hexagonal KTiPBr2 in P-6m2
functional: PBEsol
calculated bandgap: 0.00 eV

hexagonal MgSc2C2 in P-6m2, biaxial ε∥ = -0.5%, (0001) plane
functional: HSE06
calculated bandgap: 0.64 eV

tetragonal HfO2 in P42/nmc, biaxial ε∥ = +2%, (001) plane
functional: PBEsol
calculated bandgap: 4.12 eV
experiment: unstrained HfO2 (monoclinic, P21/c): band gap = 6.0 eV (approximate)

tetragonal ordered CsSnCl1.5I1.5 in P-4m2
functional: r2SCAN
calculated bandgap: 0.94 eV

monoclinic ordered Ba0.5Sr0.5TiO3 in Pm
functional: PBEsol
calculated bandgap: 2.17 eV
experiment: Ba0.5Sr0.5TiO3 (alloy, Pm-3m): optical gap = 3.2 eV (film, spin-coated at 8000 rpm on Si, annealed at 850 C, Tauc plot from reflectance)

hexagonal MoSnSe4 in P-6m2
functional: r2SCAN
calculated bandgap: 0.00 eV

trigonal Ca2NH in P-3m1, uniaxial strain ε = -2% along [0001]
functional: GW (G0W0@PBE)
remark: doubtful: the result may have an error that comes from the set-up or the analysis
calculated bandgap: 2.10 eV

macedonite (PbTiO3)
functional: HSE06
calculated bandgap: 2.90 eV